{"formula": "CuB₆S₂", "sg": "C2/m", "case": "NM calculation", "xc": "DFT-PBE", "density ρ [g/cm³]": 3.28, "cohesive energy per atom [eV atom⁻¹]": 5.35}
{"formula": "VCo₂O₄", "sg": "I4₁/amd", "case": "double counting: following, kelvin: 600", "xc": "PBEsol+DMFT at 600 K", "minimum of the magnetic-ion character at the VBM and at the CBM (DMFT, 0 if gapless or if the gap is set by a wide band) [%]": 0.0}
{"formula": "Fe₂MnSr₃O₈", "sg": "P4/mmm", "xc": "DFT-r2SCAN", "mean atomic volume [Å3/atom]": 12.2}
{"formula": "double perovskite TaLa₂LiO₆", "xc": "DFT-r2SCAN", "formation enthalpy [eV atom⁻¹]": -3.39}